Calculated properties

At the DFT-PBE level, K2LiScH6 (Fm-3m) shows a magnetization M of 0.00 μB per atom.

According to r2SCAN+rVV10, monoclinic TlP4Cl (P2_1/m) has a magnetization M of 0.00 μB per atom.

According to DFT-r2SCAN, TlCuMnSe2 (I-4m2) has a magnetization M of 0.00 μB per atom.

At the r2SCAN+U+rVV10 level, orthorhombic Cs2CoO3 (Cmcm) shows a magnetization M of 0.00 μB per atom.

At the DFT-r2SCAN level, tetragonal RbBrF4 (I4/mcm) shows a magnetization M of 0.00 μB per atom.

At the r2SCAN+U level, CsCoO2 (C2) shows a magnetization M of 0.00 μB per atom.

At the DFT-r2SCAN level, tetragonal Li3Cu2Ag4Al3 (I4/mmm) shows a magnetization M of 0.00 μB per atom.

At the DFT-r2SCAN level, triclinic CaV5O11 (P-1) shows a magnetization M of 0.00 μB per atom.

At the r2SCAN+rVV10 level, rhombohedral TiOSe (R-3m) shows a magnetization M of 0.00 μB per atom.

According to r2SCAN+U, Cu4VSCl6 (F-43m) has a magnetization M of 0.08 μB per atom.

According to DFT-r2SCAN, orthorhombic VRe5B3 (C222) has a magnetization M of 0.00 μB per atom.

According to DFT-r2SCAN, tetragonal LaEuAlO4 (I4mm) has a magnetization M of 0.00 μB per atom.

According to DFT-r2SCAN, cubic NaPb2O4 (Fd-3m) has a magnetization M of 0.00 μB per atom.

At the r2SCANh level, monoclinic TiO2 (C2/m) shows a magnetization M of 0.00 μB per atom.

At the r2SCAN+rVV10 level, trigonal K2LiRhCl6 (P-3m1) shows a magnetization M of 0.00 μB per atom.

At the DFT-r2SCAN level, orthorhombic FeSi (Pnma) shows a magnetization M of 0.00 μB per atom. Experiment gives FeSi (phase not stated) a saturation moment per atom of 0.1 μB (5 K, disordered alloy, per Fe atom, magnetisation measurements).

According to DFT-r2SCAN, orthorhombic Sr4CaPtPb2 (Fmmm) has a magnetization M of 0.06 μB per atom.

According to DFT-r2SCAN, orthorhombic Ba2CdSb2 (Ibam) has a magnetization M of 0.00 μB per atom.

According to r2SCAN+rVV10, β-TiCl3 (P63/mcm) has a magnetization M of 0.00 μB per atom.

At the DFT-r2SCAN level, ThRhIrZn (P4/nmm) shows a magnetization M of 0.00 μB per atom.

According to DFT-PBE, tetragonal Fe2VSn (I4/mmm) has a magnetization M of 0.00 μB per atom.

According to DFT-r2SCAN, hexagonal Pd2PbBi (P-6m2) has a magnetization M of 0.00 μB per atom.

At the DFT-r2SCAN level, triclinic Os3Al2Ge3 (P-1) shows a magnetization M of 0.00 μB per atom.

At the DFT-r2SCAN level, hexagonal NpAuHg (P6_3/mmc) shows a magnetization M of 0.00 μB per atom.